First-principles data

CaO, Ir$_{Ca}$, site fraction 1/16 / SCAN / total spin moment per cell 1 μ_B / highest spin moment of any atom 0.760 μ_B
Cs$_2$PdH$_2$ (I4/mmm, No. 139) / N12 / mean atomic volume 27.1 A^3/atom
SrAgCu (100) surface (I-4m2, No. 119), t$_{film}$ = 8.5 Å / DFT (PBEsol) / D(E) averaged from about 0.2 eV below to about 0.2 eV above E$_F$ 0.541 states/eV per atom
V$_7$W$_2$Mo$_2$ (C2/m, No. 12) / r2SCAN meta-GGA / mean atomic volume 14.1 A^3/atom
SiAsS, neutral As$_{S}$ in a sheet, 36-atom simulation cell / r2SCAN meta-GGA / total spin moment per cell 1 μ_B / highest spin moment of any atom 0.362 μ_B
barite-type KBF$_4$ (001) surface, t$_{film}$ = 10.5 Å / DFT (PBEsol) / electron affinity 1.18 eV
Ag$_4$HgGe$_2$S$_7$ (Cc, No. 9), Zn$_{Ag}$ (site 4 of 4), site fraction 1/8 / vdW-DF3-opt2 / calculated largest eigenvalue gap in the neighborhood of the Fermi level 0.363 eV / calculated energy of the lowest unoccupied state relative to the highest occupied state 0.000 eV
Pb$_3$Sn$_2$SeTe$_4$ (100) surface (Imm2, No. 44), t$_{film}$ = 6.7 Å / HSE06 hybrid DFT / vacuum work function 4.23 eV
In$_3$AlP$_2$Sb$_2$ (Fmm2, No. 42), neutral Al$_{i}$, 32-atom simulation cell / HSE06 hybrid DFT / calculated largest eigenvalue gap in the neighborhood of the Fermi level 0.291 eV / calculated energy of the lowest unoccupied state relative to the highest occupied state 0.000 eV
KTaO3 (Pm-3m) / DD-r2SCANH / calculated largest eigenvalue gap in the neighborhood of the Fermi level 4.191 eV / calculated energy of the lowest unoccupied state relative to the highest occupied state 4.191 eV [experiment: band gap = 3.6 eV (n-type)]
BaPtIn3 (I4mm), (100) surface, 4.8 Å film / r2SCAN meta-GGA / D(E) averaged from about 0.2 eV below to about 0.2 eV above E$_F$ 0.703 states/eV per atom
wurtzite MgS (11-20) surface (P6$_3$mc, No. 186), t$_{film}$ = 14.1 Å / HSE06 hybrid DFT / calculated VBM–CBM gap 4.53 eV
AlSeO$_4$F (P-1, No. 2), neutral V$_{O}$ (site 1 of 4), 28-atom simulation cell / HSE06 hybrid DFT / calculated largest eigenvalue gap in the neighborhood of the Fermi level 4.905 eV / calculated energy of the lowest unoccupied state relative to the highest occupied state 4.905 eV
MnNiF6 (R-3), (11-20) surface, 12.4 Å film / DFT (PBEsol) / E$_{vac}$ − E$_{VBM}$ 7.98 eV
Mg2SnSiAs4 (I-4) / DFT (PBEsol) / harmonic mean of the directional hole effective masses 0.238 mₑ / isotropic shear modulus μ (Hill approximation) 24.11 GPa / VRH Young's modulus 63.29 GPa / elastic stiffness constant C$_{11}$ 82.00 GPa / elastic stiffness constant C$_{12}$ 43.36 GPa
Ga$_7$AlN$_5$As$_3$ (Cm, No. 8), neutral Ga$_{As}$ (site 1 of 3), 32-atom simulation cell / BEEF-vdW / D(E) averaged from about 0.4 eV below to about 0.4 eV above E$_F$ 0.098 states/eV per atom